* Ga₃PAsSb (#44), (100)-oriented surface, film 6.0 angstroms in thickness: r²SCAN work function 4.73 eV